Simulation summary

r²SCAN predicts that zircon-type scandium orthovanadate (I41/amd) has a D_calc of 3.78 g/cm³, an energy above the convex hull of competing phases of -55 meV/atom and an energy of cohesion of 6.48 eV atom⁻¹. Measurements on ScVO4 (I41/amd) find a density of 3600 kg/m³. HSE06 gives SrAs2S4 (P1) a smallest vertical energy difference, up to 5 eV, between the electron band and the next band near the conduction band edge in HSE06 of 0.50 eV and a HSE06 mean effective mass m* of the heavier charge carrier of 1.605 m0. r²SCAN gives the (100) surface of Sc5Se4 (I4/m) a surface energy γ of 0.70 J m⁻². r²SCAN's bands fitted to HSE06's (with spin-orbit coupling) predicts that Cs3Bi7Se12 (cesium bismuth selenide) (Cm) has an energy gap E_g of the band structure used, at the HSE06+SOC level of 0.58 eV. r²SCAN gives Sc2BiO (P4/nmm) a volume of 18.7 A^3/atom. r²SCAN predicts that Zr2AlN (zirconium aluminum nitride) (Cmcm) has a ΔH_f of -1.21 eV atom⁻¹. r²SCAN predicts that LaNiSi2 (lanthanum nickel silicide) (Cmcm) has a r2SCAN square-wire resistivity ρ (w = 8 nm, T = 300 K, any SOC correction included) of 30.8 uOhm cm, an electron transport relaxation time τ_tr at 300 K (Drude model, r2SCAN, incl. any SOC correction) of 11.1 fs, an electrical resistivity due to phonon scattering at 77 K in the Ziman approximation, using r2SCAN with any correction for spin-orbit interaction of 2.85 uOhm cm, a bare plasma frequency from the r2SCAN functional, after any correction for spin-orbit effects of 4.32 eV, a relative increase in electron-phonon resistivity with temperature at 300 K in r²SCAN (spin-orbit correction included, if any) of 0.384 % per K and a ratio of worst-direction to best-direction resistivity in r2SCAN, after any SOC correction of 2.33. Boltzmann equation in r²SCAN, with W's mass set to 24.3 gives Mg3WN4 (magnesium tungsten nitride) (Pmn21) (temperature: 300, grain: 20, mass of: W, mass: 24.3) an average lattice thermal conductivity at 300 K for a grain size of 20 nm (BTE, r2SCAN, atomic mass of one element modified) of 9.72 W/(m·K). r²SCAN+rVV10 predicts that TlAg2GaSe4 (I-4) has a D_calc of 6.30 g/cm³, an energy above the convex hull of competing phases of 27 meV/atom and an energy of cohesion of 3.18 eV atom⁻¹. r²SCAN with the gap of HSE06, with independent particles predicts that InAl2N3 (indium aluminum nitride) (Cmc21) has a film k at 365 nm of 0.00 and a film RI at 365 nm of 2.40. r²SCAN gives Ti2NbO6 (titanium niobium oxide) (P42/mnm) a net magnetization of 0.11 Bohr magnetons per atom. r²SCAN gives Rb2AgCrCl6 (rubidium silver chromium chloride) (Fm-3m) a maximum atomic magnetic moment μ_max of 2.75 Bohr magnetons, a saturation magnetisation μ_0M_s of 0.00 T and a magnetic energy difference ΔE = E_other − E_FM (lowest-energy other order) of -4 meV per magnetic atom. r²SCAN predicts that Ba2Pt3Ge5 (barium platinum germanide) (Ibam) has a ΔH_f of -0.73 eV atom⁻¹. r²SCAN with the gap of HSE06, with independent particles predicts that Ba8Zr3Sb4O24 (P-3m1) has a largest principal refractive index in the long-wavelength limit of 1.99 and an effective single-oscillator energy of 10.0 eV. r²SCAN predicts that TlP5 (thallium pentaphosphide) (Pmc21) has an elastic shear modulus of 14 GPa and a Young's modulus of 36 GPa. G0W0 from r²SCAN gives the Y-Ru-Al compound YRu2Al10 (Cmcm) a τ_e at 2 eV (G₀W₀) of 12.8 fs, an inelastic mean free path (IMFP) of 2 eV electrons from G₀W₀ of 4.0 nm, an inelastic mean free path (IMFP) of 5 eV electrons from G₀W₀ of 0.9 nm, an inelastic lifetime τ of 2 eV holes in the G0W0 approximation of 9.4 fs and a hot-hole inelastic mean free path λ_h at 2 eV from one-shot GW of 2.32 nm.